Simulation summary

When K3La2NpS6 (C2/m) is calculated with r2SCAN+rVV10, the ⟨V_Bader⟩(K) is 21.3 Å³, the ⟨V_Bader⟩(La) is 21.4 Å³, the ⟨V_Bader⟩(Np) is 21.5 Å³ and the ⟨V_Bader⟩(S) is 35.0 Å³.
We ran r²SCAN on Y₂InN (P6₃/mmc) and found that its electric field gradient (EFG) V_zz at yttrium nuclei is 1.63 ×10²¹ V/m², its (V_xx − V_yy)/V_zz at the Y site is 0.00, its electric field gradient (EFG) V_zz at indium nuclei is -31.4 ×10²¹ V/m², its (V_xx − V_yy)/V_zz at the In site is 0.00, its absolute value of the nuclear quadrupole coupling constant of indium is 586 MHz and its highest-frequency In NQR line is 97.6 MHz.
When NbNi2Pd (Pmmn) is calculated with r²SCAN, the mean atomic volume is 13.2 Å³ per atom.
We ran r2SCAN+rVV10 on Cs₂Zn₃SiAs₄ (C222) and found that its electron effective mass along c is 0.17 m0, its a-axis electron effective mass is 0.18 m0 and its electron mass parallel to the b-axis is 6.1 m0.
We ran r²SCAN on Zr₃Co₂NiAl₃ (P6̄2m) and found that its colour parameter L* is 82, its a* is 1, its b* coordinate in CIELAB colour space is 4 and its C* is 4.
We ran r²SCAN on La₂PdZrS₅ (Cmc2₁) and found that its average Bader charge of La is 1.89 e, its average Bader charge of Pd is -0.04 e, its average Bader charge of Zr is 2.03 e and its average Bader charge of S is -1.15 e.
When C₆H₈BrNO (P2₁/c) is calculated with r2SCAN+rVV10, the modulus of elasticity in shear is 3.4 GPa, the Young's modulus is 9.5 GPa, the transverse contraction ratio is 0.41, the crystallographic density D_x is 1.77 g/cm³, the bulk modulus is 16.6 GPa and the A^U is 1.0.
We ran r²SCAN on Mg2Pd9Sn (I4mm) and found that its partial DOS of Pd 4d states at E_F per eV and Pd atom is 0.85, its partial DOS of Sn 5s states at E_F per eV and Sn atom is 0.14 and its partial DOS of Sn 5p states at E_F per eV and Sn atom is 0.20.
When Ba2Rh2Cu (Immm) is calculated with r²SCAN, the unscreened Drude plasma energy is 3.16 eV, the minimum principal-axis bare plasma energy ħω_p,min is 1.85 eV, the energy of the lowest plasmon mode is 8.97 eV, the absorptance averaged over the solar spectrum in the opaque limit is 48 %, the visible light transmittance of a 10 nm film is 29 % and the hyperbolic spectral bandwidth Δ(ħω) is 0.00 eV.
We ran r²SCAN on Bi₁₂SiO₂₀ (I23) and found that its electric field gradient (EFG) V_zz at bismuth nuclei is -63.2 ×10²¹ V/m², its (V_xx − V_yy)/V_zz at the Bi site is 0.18, its absolute value of the nuclear quadrupole coupling constant of bismuth is 645 MHz, its highest-frequency Bi NQR line is 107 MHz and its electric field gradient (EFG) V_zz at silicon nuclei is 0.00 ×10²¹ V/m².
When Cu₂AuBr₈ (C2/m) is calculated with r2SCAN+U+rVV10, the electric field gradient (EFG) V_zz at copper nuclei is -10.2 ×10²¹ V/m², the (V_xx − V_yy)/V_zz at the Cu site is 0.66, the absolute value of the nuclear quadrupole coupling constant of copper is 54.2 MHz and the highest-frequency Cu NQR line is 29.0 MHz.
We ran r²SCAN on BaZnSi (Pmmm) and found that its optical dielectric constant (real part, 633 nm) is 3.5 and its imaginary relative permittivity (2nk) at 633 nm is 9.1.